CuAgGeS3 in Cm
functional: DFT (PBEsol)
minimum first-shell coordination distance d_min of Ag: 2.482 Å
maximum distance from Ag to its first-shell neighbors: 2.500 Å

Ba2MgAgAl4 in C2/m
functional: r2SCAN meta-GGA
remark: doubtful: the k-mesh, or the interpolation on it, may be too coarse
minimum first-shell coordination distance d_min of Ag: 2.651 Å
maximum distance from Ag to its first-shell neighbors: 2.668 Å

Ag2In2STe3 in C2
functional: HSE06 hybrid DFT
minimum first-shell coordination distance d_min of Ag: 2.575 Å
maximum distance from Ag to its first-shell neighbors: 2.844 Å